DFT results

compound, case, method, remark, result
amorphous Ga2O3, "reaction Ga-O + H2O → Ga-OH + H-O of one molecule with one Ga-O bond, lowest found in a search over such bonds", r2SCAN on r2SCAN+rVV10 geometries, the same calculation in r2SCAN+rVV10 missed its lab check on reaction energies; a learned potential made the glass; the search is unsure in glasses with a metal; the attacked bond doesn't fully break, "net reaction energy E_rxn (reference: molecule in vacuum and empty glass matrix, negative values favorable) -1.05 eV"
amorphous SiO₂ with 4.1 OH/nm², "reaction O-H* + Mo(NtBu)2(NMe2)2 → O-Mo(NtBu)2(NMe2)* + HNMe2 (Mo(NtBu)2(NMe2)2 = bis(tert-butylimido)bis(dimethylamido)molybdenum) at a full inhibitor layer of acetic acid (bound by AcOH + OH* → C2H3O2* + H2O; 3.4 per nm²), 1.45 nm² surface unit cell, gas-phase pressure of 10 Pa", transition-state theory on r2SCAN+rVV10, not checked against measurements; an unconfirmed saddle; one patch of a glass that a learned potential made; the slab has a lower form; with estimated vibrations, activation energy for reaction out of the adsorbed state from the Arrhenius equation at 250 °C 0.54 eV; log10(A / s⁻¹) for the reaction from the adsorbed state at 250 °C 11.4; decadic logarithm of the rate coefficient in s⁻¹ for reaction out of the adsorbed state at 250 °C 6.3; lg of the reactive collision probability at the surface at 250 °C -7.7
amorphous indium-zinc oxide (1:3 In:Zn), "Zn atom (neighbours O at 1.93, 1.95 and 1.98 Å; nearest metal Zn at 2.85 Å; 1.58 Å from the defect) at an O vacancy (charge +1; the missing O was bonded to 1 In and 3 Zn; nearest metals Zn at 1.6 Å, In at 2.1 Å, Zn at 2.1 Å, Zn at 2.5 Å and Zn at 3.1 Å)", LAK on r2SCAN geometries, a learned potential made the glass; it may ionize in a larger cell; this form is never the stable one in HSE06, local s spin magnetization inside the PAW sphere 0.033 electrons; n_p↑ − n_p↓ within the atomic PAW sphere 0.035 electrons; d component of the site-projected spin magnetisation (PAW sphere) 0.009 electrons
noncentrosymmetric orthorhombic Pca2₁ polymorph of ZrO₂, "(001) orientation, -2% biaxial strain, uniform P reversal, polar ↔ spacer layer exchange", r²SCAN, not checked against measurements, polarization reversal barrier 45.5 meV per formula unit; half the switched polarization along c 59.1 μC cm⁻²
the reaction AlBr* + H* → Al* + HBr* on Al-terminated Al3Ti(110), -, harmonic transition-state theory on optB88-vdW//rev-vdW-DF2, "the same calculation in rev-vdW-DF2 missed its lab check on barriers; only an estimate, as no saddle converged", "log10 of the site-normalized forward rate constant in s⁻¹ at unit coverages, 200 °C -6.0; log10 of the site-normalized forward rate constant in s⁻¹ at unit coverages, 300 °C -2.6; log10 of the site-normalized forward rate constant in s⁻¹ at unit coverages, 400 °C -0.2; log10 of the reverse rate constant in s⁻¹ at 300 °C, per site at unit coverages 10.7"
the reaction cyclo[CCCHCHCCCHCH]* → CHCHCCCHCHCC* on Al/Ir-terminated IrAl(110), -, harmonic transition-state theory on rev-vdW-DF2, this method missed its lab check on barriers, "log10 of the forward rate constant in s⁻¹ at 200 °C -6.1; log10 of the forward rate constant in s⁻¹ at 300 °C -2.6; log10 of the forward rate constant in s⁻¹ at 400 °C -0.1; log10 k_b(300 °C) in s⁻¹, backward reaction -2.3"
indium phosphide (InP), "Cu interstitial, q = +1, no scattering by free electrons or holes", HSE06 (partly with r2SCAN force constants) + T-matrix and Boltzmann transport, "the same calculation in r2SCAN missed its lab check on dopants that give free carriers; the defect's scattering is probably a little low; rough, as it relaxed to another structure than r2SCAN's; that move may be an artifact of one k-point", "threshold defect concentration (10% decrease in lattice thermal conductivity κ_lat, 300 K) 1.2e+18 cm^-3; threshold defect concentration (50% decrease in lattice thermal conductivity κ_lat, 300 K) 3.8e+19 cm^-3"
W(C2H5)F2 adsorbed on W(110), -, r2SCAN+rVV10//rev-vdW-DF2, the same calculation in rev-vdW-DF2 missed its lab check, "E_f (vs. W(s), CH₄(g), HF(g), H₂(g)) -1.43 eV"
clean β-Si₃N₄(0001) slab, "O atom (bonded to C, and to Si of the surface) of intact adsorbed acetic acid, coverage = 0.67/nm2", r2SCAN+rVV10, "the surface is metastable, as it has a lower form; at best metastable, as a reacted form is lower", interatomic distance between bonded O and C atoms 1.39 Å; adsorbate–surface O–Si bond length 1.65 Å; z coordinate relative to the highest non-hydrogen atom of the slab without adsorbate 0.9 Å
the Σ3 (33-1)/(1 1 13)[1-10] asymmetric tilt grain boundary in diamond-cubic Si, -, r²SCAN, not checked against measurements; may not be converged, work of separation into two free surfaces 2.70 J/m²
amorphous oxide with a metal composition of In:Ga:Zn = 5:1:6, "Zn atom (bonded to 4 O; 2.56 Å from the defect) at interstitial H (charge +1; as a hydroxyl; nearest metals Zn at 2.6 Å, In at 2.7 Å, In at 2.7 Å, In at 2.9 Å and Zn at 2.9 Å)", r²SCAN, "such values missed their lab check; a learned potential made the glass; the sign means little, as η is near 1", QCC C_Q for Zn-67 -22.4 MHz; quadrupolar asymmetry parameter η_Q 0.96
amorphous InGaZnO4 (cooled at 270 K/ps), "O atom (bonded to 1 In, 1 Ga and 2 Zn; 3.48 Å from the defect) at interstitial H (charge -1; as H on metal; nearest metals Zn at 1.7 Å, In at 2.0 Å, Zn at 2.1 Å, Ga at 2.7 Å and Ga at 3.4 Å)", r²SCAN, "not checked against measurements; a learned potential made the glass; usually not the lowest form at this charge; without the cell's charged background, about 0.2 eV higher per unit of positive charge; with the core hole its sign may differ", "ΔE_B(O 1s, initial state) with respect to the pristine-film O average 0.25 eV; initial-state O 1s core-level binding energy shift relative to the same atom in the defect-free structure 0.08 eV"